chalcopyrite LiInTe₂ was studied in HISS+SOC, where its theoretical direct band gap equals 2.245 eV. When it is measured, the band gap is 1.5 eV (tetragonal, direct). Within DFT-HSE06, tetragonal ordered Cd₀.₈Mg₀.₂S (I4̄m2) is found to have a theoretical direct band gap of 2.468 eV.